Crystal, Symmetry, Functional, Number of 5p electrons per antimony atom in filled states, Normalized first moment of the occupied Sb 5p projected density of states about E_F [eV]
YPt6Sb, #123, r2SCAN, 3.0, -5.97